DFT results

Formula & Symmetry & Case & Method & Remark & Maximum host-atom displacement Δr_max [Å] \\
\hline
MgZnGa4O8 & C2/m & neutral O interstitial, 28-atom cell & r2SCAN meta-GGA & - & 0.521 \\
Sc6Se5S & C2/m, #12 & neutral point defect S_i, 36-atom host supercell & r2SCAN meta-GGA & - & 0.571 \\
CsRb2Ag3Bi2 & R-3m & neutral H interstitial, 32-atom cell & r2SCAN meta-GGA & - & 0.197 \\
Zr3TiN4 & Cmmm, #65 & neutral point defect H_i, 32-atom host supercell & r2SCAN meta-GGA & - & 0.146 \\
Li2ScMnS4 & P2/m, #10 & neutral point defect Cu_i, 32-atom host supercell & r2SCAN meta-GGA & - & 0.463 \\
Lu2TaNbO8 & P2, #3 & neutral point defect Vac_O (site 4 of 4), 24-atom host supercell & HSE06 hybrid DFT & - & 0.246 \\
La2Pd4GaAl3 & C222, #21 & neutral point defect H_i, 30-atom host supercell & r2SCAN meta-GGA & - & 0.082 \\
Ru5Rh & P-6m2, #187 & neutral point defect N_i, 54-atom host supercell & r2SCAN meta-GGA & - & 0.153 \\
monoclinic Lu2O3 & C2/m, #12 & neutral point defect Lu_i, 30-atom host supercell & r2SCAN meta-GGA & - & 0.496 \\
SrAuAs & P6_3/mmc, #194 & neutral point defect Cu_i, 24-atom host supercell & r2SCAN meta-GGA & - & 0.410 \\
Ni6In2N & P4/mmm & neutral N interstitial, 36-atom cell & r2SCAN meta-GGA & - & 0.271 \\
L10 CoNi & P4/mmm & neutral O interstitial, 32-atom cell & GGA-PBEsol & - & 0.145 \\
Ga4N2PAs & Cm & neutral As interstitial, 32-atom cell & r2SCAN meta-GGA & - & 3.479 \\
In3N2P & P1, #1 & neutral point defect N_i, 24-atom host supercell & r2SCAN meta-GGA & - & 0.638 \\
Ga6PSb5 & P3m1, #156 & neutral point defect Sb_i, 36-atom host supercell & r2SCAN meta-GGA & - & 1.779 \\
HfPtGe & Pnma, #62 & neutral point defect Ge_i, 24-atom host supercell & r2SCAN meta-GGA & - & 0.462 \\
Ca6TiO8 & Fm-3m, #225 & neutral point defect Cu_i, 30-atom host supercell & GGA-PBEsol & - & 0.088 \\
MgIrO4 & P2_1/c, #14 & neutral point defect O_i, 24-atom host supercell & r2SCAN meta-GGA & - & 0.278 \\
YPt2Cu2 & I4/mmm & neutral Cu interstitial, 25-atom cell & r2SCAN meta-GGA & - & 0.704 \\
Ag2MnGeS4 & I-4, #82 & neutral point defect Cu_i, 32-atom host supercell & r2SCAN meta-GGA & - & 0.266 \\
Sr2Pd3AlSi4 & P-4m2 & neutral Al interstitial, 30-atom cell & r2SCAN meta-GGA & - & 2.293 \\
BaPd2Cu3 & P6/mmm & neutral Ba interstitial, 36-atom cell & r2SCAN meta-GGA & - & 1.019 \\
Sc2In3GaN6 & C2/m, #12 & neutral point defect Vac_In (site 2 of 2), 36-atom host supercell & r2SCAN meta-GGA & doubtful: the cells may differ in a second way, such as a distortion that only some of them made, so their differences needn't come from the stated change & 0.306 \\
Y8P3S4 & C2/m & neutral H interstitial, 30-atom cell & r2SCAN meta-GGA & - & 0.013 \\
RhCo3Al4 & P4/mmm, #123 & neutral point defect H_i, 32-atom host supercell & r2SCAN meta-GGA & doubtful & 0.090 \\
Ag2CuSnSe4 & I-4 & neutral Ag interstitial, 32-atom cell & r2SCAN meta-GGA & - & 0.310 \\
LiSrCrF6 & P312, #149 & neutral point defect F_i, 27-atom host supercell & r2SCAN meta-GGA & - & 0.782 \\
BeHg6Te7 & R3, #146 & neutral point defect Vac_Te (site 3 of 3), 28-atom host supercell & r2SCAN meta-GGA & - & 2.811 \\
La5Ag2Sb & I4/mcm, #140 & neutral point defect N_i, 32-atom host supercell & r2SCAN meta-GGA & - & 0.166 \\
LiScAs2O7 & C2 & neutral H interstitial, 33-atom cell & HSE06 hybrid DFT & - & 0.571 \\
Fe3ZnAl4 & P4/mmm & neutral C interstitial, 32-atom cell & r2SCAN meta-GGA & doubtful & 0.478 \\
Sr3Si5 & P31m, #157 & neutral point defect He_i, 24-atom host supercell & r2SCAN meta-GGA & - & 0.060 \\